Calculated properties

Formula & Space group & System & Functional & Remark & Result \\
\hline
trigonal SnGe$_5$ & P$\bar{3}$m1, no. 164 & - & r2SCAN & doubtful & density of states within about 0.4 eV of the Fermi level 0.104 states/eV per atom \\
trigonal Nb$_2$CSe$_2$ & P$\bar{3}$m1, no. 164 & N substituting for C, 25% N & LDA (VWN) & - & density of states within about 0.4 eV of the Fermi level 0.255 states/eV per atom \\
orthorhombic Cu$_2$CdGeSe$_2$Te$_2$ & Fmm2, no. 42 & As substituting for Te, 1 in 8 & r2SCAN+SOC & - & density of states within about 0.4 eV of the Fermi level 0.268 states/eV per atom \\
Sr2ZrO4 & Pbam & As substituting for O (5-fold site), 1 in 16 & BLYP & doubtful & theoretical widest gap near the Fermi level 1.367 eV \\
(10$\bar{1}$0)-oriented rhombohedral YNi$_4$GaAl$_2$ surface & R$\bar{3}$m, no. 166 & 5.8 Å film & PBEsol & - & work function 4.11 eV \\
(0001)-oriented trigonal Cu$_4$Al surface & P$\bar{3}$m1, no. 164 & 20.3 Å film & vdW-DF3-opt1 & - & theoretical band gap 0.00 eV \\
In3GaS4 & Cm & - & r2SCAN+D3(BJ) & - & volume 25.1 Å³ per atom \\
(100)-oriented orthorhombic BiPO$_4$ surface & Cmcm, no. 63 & 7.0 Å film & HSE06 & - & surface energy 0.32 J/m² \\